First-principles data

Sn2RuZr6 (P-3m1); DFT (r2SCAN); magnetization M: 0.00 μB/atom
Cs3AuBr2 (Immm); r2SCAN+rVV10; magnetization M: 0.00 μB/atom
HgSr2S3 (C2); DFT (r2SCAN); enthalpy of formation: -1.71 eV/atom
Mg3BaTe4 (Ama2); hybrid DFT (HSE06); computed E_gap: 3.10 eV
W3Li2CsO9 (P6/mmm); DFT (r2SCAN) (remark: the magnetic order is undecided); magnetization M: 0.00 μB/atom
Mn3O5 (P2/c); r2SCAN+U; ferromagnetic stabilization energy relative to the lowest competing magnetic order: 13 meV per magnetic atom
UAgF6 (P42/mcm); r2SCAN+U; calculated density: 6.35 g/cm³
Na8Rb2O5 (I4/mmm); DFT (PBE); magnetization M: 0.00 μB/atom
CsNO2 (Imm2); r2SCAN+rVV10; calculated density: 3.03 g/cm³; crystal binding energy relative to isolated atoms: 3.82 eV/atom [experimental value: CsNO2 (cubic, Pm-3m): density 3.5 g/cm³]
Be3CuIr2 (P-3m1), spin polarization neglected; DFT (r2SCAN); enthalpy of formation: -0.50 eV/atom
Ag2SiSe3 (Cmc21); DFT (PBE); magnetization M: 0.00 μB/atom
chalcopyrite AlCuSe2; HSEsol; computed E_gap: 2.29 eV [experimental value: band gap 2.67 eV (chalcopyrite, 298 K)]